Computed values

[DFT (r2SCAN)] stannite-type Ag2ZnGeSe4: density = 5.596 g/cm³, mean distance to the nearest neighbour = 2.465 Å, lattice constant a = 5.628 Å, lattice constant c = 12.55 Å, mean distance from the Se site to its 4 nearest neighbours = 2.537 Å